First-principles data

trigonal CaMn2As2 (space group P-3m1) was studied in r2SCAN+rVV10, where its density equals 4.69 g/cm³, its energy above competing phases equals -162 meV/atom and its cohesive energy equals 3.96 eV/atom.